Simulation summary

GGA-PBEsol predicts that the Fe-Pt-Pd-Cu compound FePtPdCu (I-4m2) has a volume of 13.3 Å³ per atom.

rVV10 gives Kr (Fm-3m) (at 3 GPa) a volume of 33.1 Å³ per atom.

HSE06 gives Co2Ag2Ir3 (Cm) (remark: doubtful: it relaxed to a cell whose proportions differ from the given one's by over 8%) a volume of 14.8 Å³ per atom.

HSE06 gives the lead hafnium titanium oxide Pb2HfTiO6 (P4/mmm) (P4/mmm configuration, 67% heteroatomic pairs) a volume of 13.1 Å³ per atom.

HSE06 predicts that the Au-Cu compound Au5Cu3 (P4/mmm) has a volume of 15.5 Å³ per atom.

GGA-PBEsol predicts that LaHfNO2 (Pmma) (pressurized to 5 GPa) has a volume of 13.5 Å³ per atom.

HSE06 gives the platinum cobalt germanide Pt3CoGe4 (Pm) a volume of 15.3 Å³ per atom.

SG4 gives the Rh-Pd compound Rh2Pd3 (R-3m) (pressurized to 8 GPa) a volume of 13.7 Å³ per atom.